DFT results

At the HSE06 ΔSCF on r²SCAN geometries level, a Ga atom (with a share of the trapped electrons; neighbours O at 1.86, 1.88 and 2.12 Å; nearest metal Zn at 2.49 Å; 1.48 Å from the defect) at an O vacancy (charge 0; the missing O was bonded to 1 Ga and 2 Zn; nearest metals Zn at 1.4 Å, Ga at 1.5 Å, Zn at 2.2 Å, Ga at 3.2 Å and Ga at 3.5 Å) in amorphous Ga-Zn oxide (Ga:Zn = 1:2) (remark: not checked against measurements; a learned potential made the glass) shows a ΔEB(Ga 2p) with respect to the pristine-film Ga average of -0.47 eV.
At the HSE06 level, substitutional Si on the Hf site complexed with an O interstitial in hafnium dioxide (HfO2) [Pca21, no. 29] (charge-state-specific ground-state geometry) (remark: not checked against measurements) shows a lowest of the three principal elastic dipole components, charge -2, Fermi level pinned to the VBM (positive = lattice dilation) of -1.4 eV, an intermediate principal value of the elastic dipole tensor (positive = expansive) for charge state -2, Fermi level at the VBM of 8.4 eV and a largest principal value of the elastic dipole tensor in charge state -2 with the Fermi level at the VBM (positive for lattice expansion) of 28.4 eV.
According to ωB97X-D3(BJ), the gas-phase reaction MoH2Cp2 + Si(OH)(NH2)3 → MoH2(OSi(NH2)3)Cp + CpH (second reactant: a molecular model of a silanol on nitride; surface modeled: silicon nitride) has an entropy of reaction at 298 K and 1 bar of 13.4 J/(mol K) and a ΔZPVE from reactants to products of -6.1 kJ/mol.
At the optB88-vdW//rev-vdW-DF2 level, the CH3C(C)CH2/W(110) adsorption system (remark: the same calculation in rev-vdW-DF2 missed its lab check) shows an energy of formation from CH4(g) and H2(g) of 2.19 eV.
At the r²SCAN-D4//ωB97X-D3(BJ) level, the gas-phase dissociation Nb(vinyl)Cl4 → NbCl4 + C2H3 (remark: not checked against measurements) shows a bond dissociation energy D_0 of 2.00 eV.
According to rev-vdW-DF2, an ordered monolayer of the phosphonic acid C12H11O3P (R-PO(OH)2 → RPO3H* + H*, R = biphenyl-4-yl, H* on a surface anion) on bare α-Al2O3(0001) (3.41 molecules per nm², 2 per cell) (remark: this kind of calculation missed its lab check; such changes were mostly too negative; protons moved, so the layer isn't quite the equation's product; includes a rearrangement of the surface) has a WF shift vs. uncoated substrate (flat-band vacuum-level step) of -1.21 eV.
At the PBE0-D3(BJ) on r²SCAN+rVV10 geometries level, the reaction B-N + NH3 → B-NH2 + H-N of one molecule with one B-N bond in amorphous sp²-bonded BN (at one 1.48 Å bond picked for a low transition state, with the attacked B bonded to 3 N, and the leaving N to 3 B at angles of 102° and 143° to the bond) (remark: the glass is a bond-switching model) shows a calculated E_LUMO − E_HOMO at Γ for the starting cell without the molecule of 4.21 eV, a calculated reactant-state energy gap of the cell at the Gamma point (molecule alongside) of 4.12 eV and a calculated Γ–Γ gap of the periodic cell in the product configuration of 4.32 eV.
According to HSE06 ΔSCF, a Si atom (bonded to 1 H at 1.59 Å and 3 Si at 2.31 to 2.33 Å; bonded to the added H; 7.4 Å into the Si from the interface) at interstitial H (charge +1; 8.3 Å into the Si from the interface) in a stack of model 3 of the SiO2/Si(001) interface (remark: atoms' shifts narrowly missed their lab check; one small model of the interface; the frozen core made Si's shifts 12% too large in test molecules) has a XPS binding-energy shift of Si 2p from the same atom's defect-free value of 1.10 eV.
At the r²SCAN-D4//PBE0-D3(BJ) level, the gas-phase reaction InCl3(NCMe) → InCl3 + MeCN (NCMe: acetonitrile) (remark: this method missed its lab check) shows a bond-breaking enthalpy at 298 K of 88.6 kJ/mol.
According to PBEsol, monoclinic (P21/c) HfO2 with Gd on 6.25% of the cation sites, Si on 3.12% of the cation sites and compensating vacancies on 1.56% of the O sites (stress-free, one quasi-random Hf29Gd2SiO63 cell) has an average clamped static dielectric constant of 18.4, a lowest eigenvalue of the clamped static dielectric tensor of 15.6, an intermediate principal component of the static permittivity tensor (clamped) of 18.4 and a largest eigenvalue of the static dielectric tensor at fixed strain of 21.1.
At the LDA on PBEsol geometries level, Al randomly substituted for Ta in tantalum heminitride (Ta2N) [P-3m1, no. 164] (3.0 defects per 100 lattice sites, i.e. 5% of the Ta sublattice) shows a DOS at EF of 0.38 states/(eV atom).
At the r²SCAN-D4//rev-vdW-DF2 level, solid Zn(C9H16NO2)2 (C9H16NO2 has SMILES COCCCN=C(C)C=C(C)[O-]) (molecular crystal, SG P2/c, 2 f.u./primitive cell) (remark: the same calculation in rev-vdW-DF2 missed its lab check on differences between like compounds) shows an electronic energy change on sublimation (no vibrational terms) of 158.6 kJ/mol, a ΔH_sub(298 K) of 154.3 kJ/mol and a dispersion component (D4) of the static energy of sublimation of 96.0 kJ/mol.